Crystal, System, Functional, Mean Pb–O bond length (alcohol O of the ligand) [angstrom], Average Pb–O(carboxyl) bond length [angstrom], ⟨r(Pb–OH_alcohol)⟩ [angstrom], Mean Pb–O(water) bond distance [angstrom], Number of solute–outer water hydrogen bonds with the solute as donor, "Hydrogen-bond number NHB (donor: outer waters, acceptor: solute)"
aqueous species Pb(C4H3O6)(H2O)2⁻, "square pyramidal, singlet, ligand bound by 1 alcohol O, 1 alcohol OH and 1 carboxyl O, protonated at coordinated alcohol O; ligand, in any protonation state: L-tartrate", B3LYP-D4/C-PCM with 12 explicit outer waters, 2.285, 2.556, 2.879, 2.599, 4, 10